First-principles data

Ag₂ZnSiO₄ [#7], carriers: electrons / DFT-HSE06 / least vertical distance from the electrons' band to the next, near its edge, in HSE06 3.35 eV